Calculated properties

formula; space group; system; functional; Bader effective charge of an individual Hf atom at a distance of 1.9 Å from the defect center [e]; Bader effective charge of an individual O atom at a distance of 2.2 Å from the defect center [e]; Bader effective charge of an individual O atom at a distance of 2.3 Å from the defect center [e]; net Bader charge of one oxygen atom located 2.7 Å from the center of the defect, for the lower-valued of 2 kinds of site there [e]; q_Bader(O) for one atom 2.7 Å from the defect center (higher of 2 distinct values at this distance) [e]; Bader effective charge of an individual Hf atom at a distance of 2.8 Å from the defect center [e]
monoclinic HfO2; #14; N_O-V_O pair, charge +3, on the O site with 3 Hf at 2.04 to 2.14 Å; DFT (r2SCAN); 2.56; -0.93; -1.32; -1.35; -1.29; 2.63